First-principles data

We ran one-shot HSE06 on r2SCAN+rVV10 orbitals and geometries on an unsupported (-111) nanosheet comprising 6 cationic layers of m-ZrO2 (P21/c) (bare, doped with 1 Ca for Zr and 1 O vacancy per 44 Å² cell, dopants in the second cation layer) (remark: the same calculation in r2SCAN+rVV10 missed its lab check; includes a move of the O vacancy to the surface) and found that its energy change on moving Ca from the film's middle to the site, negative if favorable is -0.947 eV per Ca.